- monoclinic BiVO4 (010)/rhombohedral Bi2GeTe4 (0001) interface: r²SCAN+rVV10 with HSE06 band edges valence offset (film less substrate) -2.45 eV, conduction offset (film less substrate) 0.347 eV
- rhombohedral BaTiO3 (11-20)/orthorhombic CaZrO3 (001) interface: r²SCAN+rVV10 with HSE06 band edges valence offset (film less substrate) 0.0901 eV, conduction offset (film less substrate) -1.88 eV
- cubic InAs (110)/orthorhombic SrN6 (011) interface: r²SCAN+rVV10 with HSE06 band edges valence offset (film less substrate) 2.37 eV, conduction offset (film less substrate) -2.25 eV
- tetragonal TeO2 (101)/rhombohedral Ga2O3 (0001) interface: r²SCAN+rVV10 with HSE06 band edges valence offset (film less substrate) -0.188 eV, conduction offset (film less substrate) -0.698 eV
- rhombohedral CsICl2 (01-12)/rhombohedral Sb2Te3 (0001) interface, fit 2: r²SCAN+rVV10 with HSE06 band edges valence offset (film less substrate) -1.91 eV, conduction offset (film less substrate) 1.08 eV
- monoclinic ZrO2 (11-1)/wolframite-type ZnWO4 (111) interface, fit 2: r²SCAN+rVV10 with HSE06 band edges valence offset (film less substrate) 0.800 eV, conduction offset (film less substrate) 1.65 eV
- cubic AgBr (100)/cubic BaSnO3 (100) interface: r²SCAN+rVV10 with HSE06 band edges valence offset (film less substrate) 1.79 eV, conduction offset (film less substrate) 1.15 eV
- F-43m ScNiSb(110) on Pnma GeS(100), fit 2: r²SCAN+rVV10 with HSE06 band edges valence offset (film less substrate) 0.985 eV, conduction offset (film less substrate) -0.343 eV
- cubic RuTe2 (100)/cubic CaSe (100) interface: r²SCAN+rVV10 with HSE06 band edges valence offset (film less substrate) -0.286 eV, conduction offset (film less substrate) -2.43 eV
- cubic CoO (100)/high-temperature BaGeO3 (001) interface: r²SCAN+rVV10 with HSE06 band edges valence offset (film less substrate) 3.14 eV, conduction offset (film less substrate) 1.24 eV
- tetragonal AgIn5Se8 (001)/orthorhombic SrSnO3 (010) interface: r²SCAN+rVV10 with HSE06 band edges valence offset (film less substrate) 0.741 eV, conduction offset (film less substrate) -1.65 eV
- I-42m Cu2CdGeSe4(103) on I-42d CuGaSe2(103): r²SCAN+rVV10 with HSE06 band edges valence offset (film less substrate) 0.0488 eV, conduction offset (film less substrate) -0.487 eV
- hexagonal BN (0001)/cubic Cs2PtCl6 (111) interface: r²SCAN+rVV10 with HSE06 band edges valence offset (film less substrate) 1.28 eV, conduction offset (film less substrate) 3.64 eV
- monoclinic LaNbO4 (110)/cubic BAs (110) interface: r²SCAN+rVV10 with HSE06 band edges valence offset (film less substrate) -0.941 eV, conduction offset (film less substrate) 2.57 eV
- orthorhombic Si2N2O (100)/monoclinic Nb2O5 (100) interface: r²SCAN+rVV10 with HSE06 band edges valence offset (film less substrate) 0.675 eV, conduction offset (film less substrate) 3.22 eV
- cubic GaAs (110)/rhombohedral KLaS2 (10-14) interface: r²SCAN+rVV10 with HSE06 band edges valence offset (film less substrate) 1.67 eV, conduction offset (film less substrate) -0.474 eV
- hexagonal SrAs (10-10)/tetragonal CuGaS2 (103) interface: r²SCAN+rVV10 with HSE06 band edges valence offset (film less substrate) 0.263 eV, conduction offset (film less substrate) -1.35 eV
- tetragonal CuAlSe2 (110)/tetragonal ZnGeAs2 (110) interface: r²SCAN+rVV10 with HSE06 band edges valence offset (film less substrate) -0.828 eV, conduction offset (film less substrate) 0.460 eV
- P63mc GaN(11-20) on P42/nmc HfO2(100): r²SCAN+rVV10 with HSE06 band edges valence offset (film less substrate) 1.86 eV, conduction offset (film less substrate) -1.25 eV; vs measured: the interface of GaN with HfO2: valence band offset 0.3 eV (in size), conduction band offset 2.5 eV (HfO2's edge is the higher, plasma oxidation of Hf, XPS)
- cubic BaZrO3 (100)/P-AuBr (001) interface: r²SCAN+rVV10 with HSE06 band edges valence offset (film less substrate) -0.105 eV, conduction offset (film less substrate) 2.07 eV
- cubic ZrOS (100)/cubic YN (100) interface: r²SCAN+rVV10 with HSE06 band edges valence offset (film less substrate) -0.261 eV, conduction offset (film less substrate) 2.16 eV
- monoclinic NdS2 (100)/tetragonal CuInSe2 (110) interface: r²SCAN+rVV10 with HSE06 band edges (remark: 4f levels left out) valence offset (film less substrate) -0.512 eV, conduction offset (film less substrate) -0.237 eV
- F-43m TiPtSn(110) on P42/nmc ZrO2(100): r²SCAN+rVV10 with HSE06 band edges valence offset (film less substrate) 3.88 eV, conduction offset (film less substrate) -0.604 eV
- tetragonal BaCu2O2 (112)/anti-K2NiF4-type Ca4P2O (101) interface: r²SCAN+rVV10 with HSE06 band edges valence offset (film less substrate) -1.30 eV, conduction offset (film less substrate) -0.749 eV